Simulation summary

SevenNet-0 (machine-learned potential) predicts that LaYNi4Ga2 [P-6m2] (+1.2% biaxial strain in the (0001) plane) has a volume of 17.6 A^3/atom.

DFT-PBEsol predicts that Cu1 Ga2 P1 Se2 [I4̄m2, No. 119] has a single-crystal elastic constant C33 of 108.2 GPa, a single-crystal elastic constant C44 of 46.70 GPa, a 50th-percentile optical transition energy of 3.838 eV, a ν_VRH of 0.294, a polycrystalline P-wave velocity of 4.888 km/s and a polycrystalline transverse sound velocity of 2.638 km/s.

DFT-PBEsol gives Cd5 S4 Se1 [I4/m, No. 87] (-1% uniaxial strain along [001]) an optical reflectance for 589 nm light of 32.14 %, a real refractive index (589 nm) of 3.605, a k at 589 nm of 0.207, a real refractive index (193 nm) of 1.427 and a k at 193 nm of 2.038.

hybrid DFT (HSE06) gives the magnesium zinc telluride MgZnTe₂ [P3m1, No. 156] a calculated band-gap energy of 2.41 eV.

DFT (r2SCAN) gives Au8In [I4/mmm] a density of 17.39 g/cm3, an average nearest-neighbor distance ⟨d_NN⟩ of 2.932 angstrom, a unit-cell parameter a of 8.801 angstrom, a lattice parameter c of 4.170 angstrom and an average distance from the Au site to its 12 nearest neighbors of 2.938 angstrom.

SG4 predicts that the molybdenum iron boride MoFeB₂ [Pnma, No. 62] has a calculated band-gap energy of 0.00 eV.

optB88-vdW gives Au3Ni4Si [P4/mmm] (at 9 GPa) (remark: doubtful: the average over energy may be far from the value at the Fermi level itself, and can even change the other way) a DOS within ~0.2 eV of E_F of 0.814 states/eV per atom.

mBEEF gives CoCu2Al2 [Imm2] a calculated band-gap energy of 0.00 eV.

hybrid DFT (HSE06) gives TaNbFe intermetallic [Fmmm, No. 69] a volume of 15.4 A^3/atom.

PET-OMat-S (machine-learned potential) predicts that WPd₁₂ intermetallic [Im3̄, No. 204] has a volume of 15.9 A^3/atom.

optB88-vdW gives Pd5AuCu8 [Amm2] (at 2.5 GPa) a DOS within ~0.4 eV of E_F of 0.405 states/eV per atom.

PET-OMat-S (machine-learned potential) gives Ge1 In2 Mg1 N4 [I4̄2m, No. 121] a Hill shear modulus of 66.15 GPa, a VRH Young's modulus of 169.5 GPa, a single-crystal elastic constant C11 of 190.3 GPa, a single-crystal elastic constant C12 of 94.07 GPa, a single-crystal elastic constant C13 of 106.3 GPa and a single-crystal elastic constant C33 of 170.2 GPa.

DFT (LDA) predicts that HfNbMn2 [P4/mmm] (remark: doubtful: it includes the strain energy of another functional's geometry) has an E_form of -0.16 eV atom⁻¹.

HSE06+D3(BJ) gives S2 Sc2 Se1 [R3m, No. 160] a volume of 20.9 A^3/atom.

DFT-PBEsol predicts that WS3 [P-421m] has a DOS within ~0.4 eV of E_F of 0.528 states/eV per atom.

DFT (r2SCAN) gives Ba1 Ge2 O6 Pb1 [Fm3̄m, No. 225] an E_form of -1.94 eV atom⁻¹.

r²SCAN+rVV10 gives NbWTa2Te8 [Pmm2] a unit-cell parameter a of 3.646 angstrom, a lattice constant b of 14.10 angstrom, a lattice parameter c of 6.322 angstrom, a density of 8.475 g/cm3 and an average nearest-neighbor distance ⟨d_NN⟩ of 2.764 angstrom.

DFT (r2SCAN) gives the yttrium hafnium zirconium oxide Y₄Hf₃Zr₃O₁₈ [Cm, No. 8] a direction-averaged hole mass m_h (harmonic mean) of 1.346 mₑ.

DFT (LDA) predicts that Pd₆NiBi intermetallic [P4/mmm, No. 123] (+1% uniaxial strain along [001]) has an E_strained − E_unstrained of 0.319 meV atom⁻¹ and a uniaxial stress (tension positive) of 0.547 GPa.

DFT-PBEsol predicts that the hafnium nickel silicide HfNi₂Si₂ [I4/mmm, No. 139] has a volume of 13.2 A^3/atom.

PET-MAD-S 1.6 (machine-learned potential) predicts that Hf3GeN [Cmcm] (-1.6% biaxial strain in the (100) plane) has a volume of 15.7 A^3/atom.

HISS gives MoRu₃Ni₂ intermetallic [Amm2, No. 38] (remark: doubtful: the k-mesh, or the interpolation on it, may be too coarse) a DOS within ~0.2 eV of E_F of 0.655 states/eV per atom.

N12 gives sodium hydrogen difluoride [R3̄m, No. 166] a calculated band-gap energy of 7.59 eV.

DFT-PBEsol predicts that Ca1 Ga1 Ir1 O6 Sr1 [Cm, No. 8] (-1% uniaxial strain along [001]) (remark: doubtful: two programs disagree under PBEsol) has a DOS within ~0.2 eV of E_F of 0.524 states/eV per atom and a spin polarization near E_F of -33.36 %.

hybrid DFT (HSE06) gives the calcium magnesium sulfide Ca₃MgS₄ [Cmmm, No. 65] a calculated minimum direct band gap of 3.584 eV and a 50th-percentile optical transition energy of 7.729 eV.

DFT (LDA) predicts that the zinc gallium tin oxide ZnGa₂SnO₆ [R3, No. 146] (+2% uniaxial strain along [11-20]) (remark: doubtful) has a direction-averaged hole mass m_h (harmonic mean) of 1.988 mₑ.

PET-MAD-S 1.6 (machine-learned potential) predicts that Ba₅SrLa₂Sn₈ intermetallic [I4/mmm, No. 139] has a single-crystal elastic constant C11 of 77.00 GPa, a single-crystal elastic constant C12 of 19.89 GPa, a single-crystal elastic constant C13 of 16.79 GPa, a single-crystal elastic constant C33 of 57.07 GPa and a single-crystal elastic constant C44 of 13.46 GPa.

r²SCAN+D3(BJ) gives Al3 In3 Se2 Te4 [Cm, No. 8] (+0.5% biaxial strain in the (001) plane) an E_strained − E_unstrained of 0.239 meV atom⁻¹ and a mean biaxial stress (tension positive) of 0.259 GPa.

PET-OMat-S (machine-learned potential) gives La4PdPtAl2 [Pmm2] a volume of 27.3 A^3/atom.

DFT-PBEsol gives MnAl₆ intermetallic [Cmcm, No. 63] (-1.5% uniaxial strain along [001]) a volume of 14.9 A^3/atom.

r²SCAN50 predicts that Au1 Ge1 In1 Se4 [I4̄, No. 82] (on the lattice of AgInGeSe4) has a calculated minimum direct band gap of 3.639 eV.

hybrid DFT (HSE06) predicts that Sc₃Cu₂Cd intermetallic [P4/mmm, No. 123] has a volume of 18.9 A^3/atom.